With AM05, we obtain for Rb$_2$TlCl$_5$ in I4mm, tetragonal a hole effective mass (harmonic mean over directions) of 2.076 m₀ and a 50th-percentile optical transition energy of 8.188 eV.
With GGA-PBEsol, we obtain for Pb3Zn2S5 in I4/mmm a hole effective mass (harmonic mean over directions) of 0.333 m₀.
With r²SCAN, we obtain for ordered BaN$_3$I$_{0.5}$Br$_{0.5}$ in Pm, monoclinic (remark: doubtful) a hole effective mass (harmonic mean over directions) of 1.159 m₀.
Calculations on C$_{10}$H$_9$N$_3$ in P$\bar{1}$, triclinic (pressure: 1.5 GPa) with optB88-vdW yield a hole effective mass (harmonic mean over directions) of 2.671 m₀.